DFT results

ZrAgSn (I4mm) was studied in PBEsol, where its DOS near EF (about ±0.2 eV) equals 0.628 states/eV per atom, its average Fermi velocity equals 4.387 10⁵ m/s, its elastic stiffness coefficient c11 equals 133.5 GPa, its elastic stiffness coefficient c12 equals 77.80 GPa, its elastic stiffness coefficient c13 equals 88.97 GPa and its elastic stiffness coefficient c33 equals 114.6 GPa.
CdSiGeO₅ (C2/c) was studied in r²SCAN, where its lowest ω_opt(Γ) (< 0 if imaginary) equals 49.29 1/cm.
Sc₂Ti₂O₇ (C2/m) was studied in PET-MAD-S 1.6 (machine-learned potential), where its volume per atom equals 13.1 Å³ per atom.
GaAl₄P₅ (I-4) ((110) biaxial strain, ε = +1%) was studied in PET-MAD-S 1.6 (machine-learned potential), where its volume per atom equals 20.7 Å³ per atom.
Within PBEsol, Mg₂HgZn₂S₅ (R3m) is found to have an elastic stiffness coefficient c13 of 44.81 GPa, an elastic stiffness coefficient c33 of 113.4 GPa, an elastic stiffness coefficient c44 of 16.85 GPa, a Poisson's ratio (Voigt–Reuss–Hill average) of 0.354, a polycrystalline P-wave velocity of 4.728 km s⁻¹ and a transverse sound velocity vt of the polycrystalline aggregate of 2.250 km s⁻¹.
ZrCoCuZn (F-43m) was studied in HSE06, where its volume per atom equals 15.0 Å³ per atom.
Within r²SCAN+D3(BJ)-ATM, Mg₂CdZnSe₄ (P-42m) is found to have an electron band mass of 0.17 mₑ.
Zn₅MgS₆ (C2/m) was studied in PBEsol, where its θD^el equals 387.3 K.
Within r²SCAN, YZr2Pt3 (P4/mmm) is found to have a volume per atom of 19.8 Å³ per atom.
PtNi₅ (P-6m2) ((0001) biaxial strain, ε = -1.5%) was studied in PET-OMat-S (machine-learned potential), where its lowest ω_opt(Γ) (< 0 if imaginary) equals 46.99 1/cm.
Hf₂TaV₃N₆ (R32) was studied in PBEsol, where its elastic stiffness coefficient c33 equals 641.6 GPa, its elastic stiffness coefficient c44 equals 142.8 GPa, its Poisson's ratio (Voigt–Reuss–Hill average) equals 0.268, its polycrystalline P-wave velocity equals 7.003 km s⁻¹, its transverse sound velocity vt of the polycrystalline aggregate equals 3.945 km s⁻¹ and its θD^el equals 611.7 K.
Within r²SCAN, B2 PdIn ((111) biaxial strain, ε = -1%) (remark: without LO-TO splitting) is found to have a highest Γ-point phonon frequency of 150 1/cm.
Within HSE06, Ru₃WO₈ (Immm) (remark: doubtful: the cell and its end members may not have kept one structure) is found to have a mixing enthalpy with respect to P42/mnm RuO₂ and P42/mnm WO₂ of -134.3 meV per atom.
Within HSE12s, Ag5Sn (R32) (+2.4% biaxial strain in the (10-10) plane) (remark: doubtful: the k-mesh, or the interpolation on it, may be too coarse) is found to have a DOS near EF (about ±0.2 eV) of 0.220 states/eV per atom.
In experiments on Ta2O5 (phase not stated) at ambient pressure, the band gap is 4.0 eV (approximate). Ta2O5 (C2/m) (at 12 GPa) was studied in MS2, where its calculated band-gap energy equals 2.36 eV.
Within PET-OMAD-S (machine-learned potential), BaAgSb (P-6m2) (remark: without LO-TO splitting) is found to have a highest Γ-point phonon frequency of 153 1/cm.